Computed values

Compound	Space group	Functional	Real part of the dielectric constant at a wavelength of 633 nm	Imaginary part of the relative permittivity at 633 nm
TaBe₂	Fd3̄m, No. 227	r2SCAN	-7.1	16
Ta₄CN₃	Pm3̄m, No. 221	r2SCAN	-27	9.6
ordered Hf₀.₅Ti₁.₅C	P3̄m1, No. 164	r2SCAN	2.2	11
YSc₅P₆	C2/m, No. 12	r2SCAN	8.1	13